| crystal | space group | system | theory | result | lab value |
|---|---|---|---|---|---|
| calcium titanium oxide Ca3TiO5 | P63/mmc | - | r2SCAN | density ρ 3.48 g/cm3; energy relative to competing phases 146 meV/atom; E_coh per atom 6.00 eV per atom | - |
| strontium acetylide | Pa-3 | - | r2SCAN+rVV10 | density ρ 3.21 g/cm3; energy relative to competing phases 68 meV/atom; E_coh per atom 5.89 eV per atom | SrC2 (tetragonal, I4/mmm): density = 3.2 g/cm³ |
| calcium palladium tungsten oxide Ca2PdWO6 | P21/c | - | r2SCAN | density ρ 6.35 g/cm3; energy relative to competing phases 121 meV/atom; E_coh per atom 5.74 eV per atom | - |
| barium tantalum oxide Ba8Ta9O27 | P4/mmm | - | r2SCAN | density ρ 8.63 g/cm3; energy relative to competing phases 30 meV/atom; E_coh per atom 6.92 eV per atom; DOS at the Fermi level 0.22 per eV per atom | - |
| strontium copper oxide Sr4CuO5 | R-3m | - | r2SCAN | density ρ 4.71 g/cm3; energy relative to competing phases 159 meV/atom; E_coh per atom 4.95 eV per atom | - |
| calcium magnesium selenide CaMgSe2 | R-3m | - | r2SCAN+rVV10 | density ρ 4.02 g/cm3; energy relative to competing phases 20 meV/atom; E_coh per atom 4.24 eV per atom | - |
| KP3I4 | P-1 | - | r2SCAN | density ρ 3.48 g/cm3; energy relative to competing phases 44 meV/atom; E_coh per atom 2.44 eV per atom | - |
| TiV4NiGa2 | P-4m2 | - | r2SCAN | density ρ 6.83 g/cm3; energy relative to competing phases 84 meV/atom; E_coh per atom 4.49 eV per atom; DOS at the Fermi level 0.89 per eV per atom | - |
| copper tin tantalum telluride Cu2SnTaTe5 | P1 | - | r2SCAN+rVV10 | density ρ 7.07 g/cm3; energy relative to competing phases 106 meV/atom; E_coh per atom 3.81 eV per atom; DOS at the Fermi level 0.40 per eV per atom | - |
| cobalt aluminum silicide Co2Al2Si | P-3m1 | - | r2SCAN | density ρ 5.26 g/cm3; energy relative to competing phases 31 meV/atom; E_coh per atom 4.71 eV per atom; DOS at the Fermi level 0.59 per eV per atom | - |
| LiGaAl2As2Se2 | P-4m2 | - | r2SCAN | density ρ 3.97 g/cm3; energy relative to competing phases 16 meV/atom; E_coh per atom 3.69 eV per atom | - |
| PdGe | P213 | - | r2SCAN | density ρ 9.46 g/cm3; E_coh per atom 4.25 eV per atom; DOS at the Fermi level 0.249 per eV per atom | - |
| copper silicide Cu8Si | F-43m | - | r2SCAN | density ρ 8.52 g/cm3; energy relative to competing phases 20 meV/atom; E_coh per atom 4.00 eV per atom; DOS at the Fermi level 0.23 per eV per atom | - |
| Cs-Pt-In compound Cs5Pt4In | I-4 | - | r2SCAN | density ρ 6.67 g/cm3; energy relative to competing phases 260 meV/atom; E_coh per atom 2.85 eV per atom | - |
| chromium iron nickel boride CrFe2NiB4 | Pmma | - | r2SCAN | density ρ 6.84 g/cm3; energy relative to competing phases 11 meV/atom; E_coh per atom 5.58 eV per atom; DOS at the Fermi level 0.36 per eV per atom | - |
| Zn3N2 | P63/mmc | no spin | r2SCAN | density ρ 6.40 g/cm3; E_coh per atom 2.81 eV per atom; DOS at the Fermi level 0.004 per eV per atom | Zn3N2 (cubic D5_3 type, Ia-3): density = 6.22 g/cm³ |
| strontium hafnium tin sulfide SrHfSnS5 | P21/c | - | r2SCAN | density ρ 4.03 g/cm3; energy relative to competing phases 130 meV/atom; E_coh per atom 4.64 eV per atom | - |
| V-Mo-Cr compound VMo2Cr | Fm-3m | - | r2SCAN | density ρ 8.81 g/cm3; energy relative to competing phases 112 meV/atom; E_coh per atom 4.84 eV per atom; DOS at the Fermi level 0.55 per eV per atom | - |
| bismuth triselenide | P21/c | - | r2SCAN+rVV10 | density ρ 7.33 g/cm3; energy relative to competing phases 51 meV/atom; E_coh per atom 3.03 eV per atom | Bi2Se3 (R-3m): density = 7.7 g/cm³ (293 K), cohesive energy = 2.62 eV per atom (heats of formation) |
| tantalum nitride Ta2N3 | Cm | ISPIN = 1 | r2SCAN | density ρ 10.81 g/cm3; E_coh per atom 7.27 eV per atom; DOS at the Fermi level 0.077 per eV per atom | - |
| copper molybdenum oxide Cu4MoO5 | P21 | - | r2SCAN | density ρ 5.45 g/cm3; energy relative to competing phases 35 meV/atom; E_coh per atom 4.65 eV per atom | - |
| La3GaP4 | Pmn21 | - | r2SCAN+rVV10 | density ρ 4.88 g/cm3; energy relative to competing phases 55 meV/atom; E_coh per atom 5.18 eV per atom; DOS at the Fermi level 0.04 per eV per atom | - |
| copper tantalum selenide Cu2Ta2Se5 | P2 | - | r2SCAN+rVV10 | density ρ 7.63 g/cm3; energy relative to competing phases 64 meV/atom; E_coh per atom 4.93 eV per atom; DOS at the Fermi level 0.26 per eV per atom | - |
| copper titanium molybdenum oxide CuTi2MoO6 | P-1 | - | r2SCAN+U | density ρ 5.08 g/cm3; energy relative to competing phases 91 meV/atom | - |
| KSrTiRuO6 | F-43m | - | r2SCAN | density ρ 5.20 g/cm3; E_coh per atom 5.50 eV per atom; DOS at the Fermi level 0.046 per eV per atom | - |
| rubidium potassium sulfide RbKS2 | P-62m | - | r2SCAN+rVV10 | density ρ 2.45 g/cm3; energy relative to competing phases 22 meV/atom; E_coh per atom 3.07 eV per atom | - |
| TeSe2 | P-3m1 | ISPIN = 1 | r2SCAN+rVV10 | density ρ 5.76 g/cm3; E_coh per atom 2.64 eV per atom | - |
| SnGeSeS | P21/m | - | r2SCAN+rVV10 | density ρ 5.18 g/cm3; energy relative to competing phases 26 meV/atom; E_coh per atom 3.69 eV per atom | - |
| molybdenum silicide Mo5Si2 | I4/mmm | - | r2SCAN | density ρ 8.67 g/cm3; energy relative to competing phases 140 meV/atom; E_coh per atom 5.56 eV per atom; DOS at the Fermi level 0.39 per eV per atom | - |
| Mn3SiSe5 | C222 | - | r2SCAN+rVV10 | density ρ 4.44 g/cm3; energy relative to competing phases 30 meV/atom; E_coh per atom 3.95 eV per atom | - |
| RhZrSbSe5 | P2/m | - | r2SCAN+rVV10 | density ρ 5.93 g/cm3; energy relative to competing phases 173 meV/atom; E_coh per atom 4.23 eV per atom; DOS at the Fermi level 0.29 per eV per atom | - |
| ZrTaN3 | R-3 | - | r2SCAN | density ρ 8.56 g/cm3; E_coh per atom 7.07 eV per atom | - |